According to r2SCAN+U, cubic Cd2CrO4 (Fd-3m) has an average volume per atom of 12.6 Å^3/atom.
At the r²SCAN level, calcium ferrite-type NaV2O4 shows a mass per unit volume of 4.50 g/cm^3, an energy above the convex hull of competing phases of -22 meV/atom, an atomization energy per atom of 5.68 eV per atom and a DOS at EF of 0.30 per eV per atom.